Computed values

Calculations on Ba2CuScO4 (P4/mmm) with r²SCAN+U+rVV10 yield a formation enthalpy of -2.9 eV/atom.
Calculations on Y2NiIn2Sn4 (Cmmm) with r2SCAN meta-GGA yield a formation enthalpy of -0.5 eV/atom.